gas-phase reaction SeCl(NiPr2) → SeCl + NiPr2 by a collision-limit estimate on ωB97M-V//PBE0-D3(BJ) (remark: not checked against measurements) → common logarithm of an upper bound on the high-pressure-limit rate constant in s⁻¹ at 200 °C -5.7, common logarithm of an upper bound on the high-pressure-limit rate constant in s⁻¹ at 300 °C -1.4, common logarithm of an upper bound on the high-pressure-limit rate constant in s⁻¹ at 400 °C 1.6
gas-phase reaction W(CO)5(SMe2) → W(CO)5 + Me2S by a collision-limit estimate on ωB97M-V//PBE0-D3(BJ) (remark: not checked against measurements) → common logarithm of an upper bound on the high-pressure-limit rate constant in s⁻¹ at 200 °C 1.6, common logarithm of an upper bound on the high-pressure-limit rate constant in s⁻¹ at 300 °C 4.6, common logarithm of an upper bound on the high-pressure-limit rate constant in s⁻¹ at 400 °C 6.7
gas-phase reaction LaCp2Me → LaCp2 + Me by a collision-limit estimate on ωB97M(2)//PBE0-D3(BJ) (remark: not checked against measurements) → common logarithm of an upper bound on the high-pressure-limit rate constant in s⁻¹ at 200 °C -12.5, common logarithm of an upper bound on the high-pressure-limit rate constant in s⁻¹ at 300 °C -7.4, common logarithm of an upper bound on the high-pressure-limit rate constant in s⁻¹ at 400 °C -3.9
gas-phase reaction Pt(Me-amd)2 → Pt(Me-amd) + Me-amd, Me-amd: N,N'-dimethylacetamidinato by a collision-limit estimate on ωB97M(2)//PBE0-D3(BJ) (remark: not checked against measurements) → common logarithm of an upper bound on the high-pressure-limit rate constant in s⁻¹ at 200 °C -31.5, common logarithm of an upper bound on the high-pressure-limit rate constant in s⁻¹ at 300 °C -22.2, common logarithm of an upper bound on the high-pressure-limit rate constant in s⁻¹ at 400 °C -15.6
the gas-phase reaction GaEt3(NH2Me) → GaEt3 + MeNH2 by a collision-limit estimate on ωB97M(2)//PBE0-D3(BJ) (remark: not checked against measurements) → common logarithm of an upper bound on the high-pressure-limit rate constant in s⁻¹ at 200 °C 9.4, common logarithm of an upper bound on the high-pressure-limit rate constant in s⁻¹ at 300 °C 10.9, common logarithm of an upper bound on the high-pressure-limit rate constant in s⁻¹ at 400 °C 12.0
the gas-phase reaction ZnCl(NH2) → ZnCl + NH2 by a collision-limit estimate on PBE0-D3(BJ) (remark: not checked against measurements) → common logarithm of an upper bound on the high-pressure-limit rate constant in s⁻¹ at 200 °C -18.9, common logarithm of an upper bound on the high-pressure-limit rate constant in s⁻¹ at 300 °C -12.6, common logarithm of an upper bound on the high-pressure-limit rate constant in s⁻¹ at 400 °C -8.1
the gas-phase reaction InCl(NMe2)2 → InCl(NMe2) + NMe2 by a collision-limit estimate on r2SCAN-D4//PBE0-D3(BJ) (remark: not checked against measurements; a structure keeps a stray imaginary mode) → common logarithm of an upper bound on the high-pressure-limit rate constant in s⁻¹ at 200 °C 0.7, common logarithm of an upper bound on the high-pressure-limit rate constant in s⁻¹ at 300 °C 4.2, common logarithm of an upper bound on the high-pressure-limit rate constant in s⁻¹ at 400 °C 6.7
gas-phase reaction IrBr2 → IrBr + Br by a collision-limit estimate on ωB97M-V//PBE0-D3(BJ) (remark: not checked against measurements; spin-orbit coupling is treated only roughly) → common logarithm of an upper bound on the high-pressure-limit rate constant in s⁻¹ at 200 °C -19.1, common logarithm of an upper bound on the high-pressure-limit rate constant in s⁻¹ at 300 °C -12.8, common logarithm of an upper bound on the high-pressure-limit rate constant in s⁻¹ at 400 °C -8.4